PBEsol on HSE06 geometries run on AlN, sodium on the aluminum site (Na(Al)), charge +2, spin 1, about C3v symmetry, nucleus: N with 3 Al at 1.89 to 1.92 Å and 1 Na at 2.21 Å, with the most spin, mean of 3 alike (remark: the ground state is unsure; may be spin-contaminated) finished: a_iso(¹⁴N) = 6.54 MHz, ¹⁴N anisotropic hyperfine constant b (A∥ = a + 2b) = 13.8 MHz, e²Qq/h (¹⁴N) = 4.26 MHz, atomic spin population (Voronoi partitioning) = 0.600 electrons
HSE06 run on h-BN, carbon–carbon defect pair (C(B)–C(B)), at the measured lattice, charge +1, spin 1/2, about C2v symmetry, nucleus: N with 1 C at 1.39 Å and 2 B at 1.47 to 1.48 Å, 1.39 Å from the atom with the most spin, mean of 2 alike finished: a_iso(¹⁴N) = -3.41 MHz, ¹⁴N anisotropic hyperfine constant b (A∥ = a + 2b) = 1.81 MHz, e²Qq/h (¹⁴N) = 2.67 MHz, nuclear quadrupole coupling asymmetry η = 0.20, atomic spin population (Voronoi partitioning) = 0.031 electrons, l = 0 projected spin population in the atom's PAW sphere = -0.001 electrons
r²SCAN on HSE06 geometries run on wurtzite GaN (P63mc), In on Ga's site next to Mn on Ga's site, charge +1, spin 3/2, about C1 symmetry, nucleus: N with 1 Mn at 1.88 Å and 3 Ga at 1.99 to 2.01 Å, 1.88 Å from the atom with the most spin (remark: in a test radical the isotropic part was over 25% off the all-electron value) finished: a_iso(¹⁴N) = -1.89 MHz, ¹⁴N anisotropic hyperfine constant b (A∥ = a + 2b) = -1.66 MHz